Calculated properties

Co4Ni4Cu5Ru (Pm); HSE (remark: doubtful: it includes the strain energy of another functional's geometry); mixing energy relative to Co2Ni2Cu3 and Co2Ni2Ru3 in the R3m structure 5.962 meV atom⁻¹